Formula  Space group  Case  Theory  Result
Mn<sub>2</sub>Ge  #139  (001) slab, 18.4 Å thick film  PBEsol  magnetization M 1.1 μB per atom
scheelite-type YVO<sub>4</sub>  -  Sb incorporated on the Y sublattice, on 1 of 4 sublattice sites  r2SCAN  substitutional energy 7.7 eV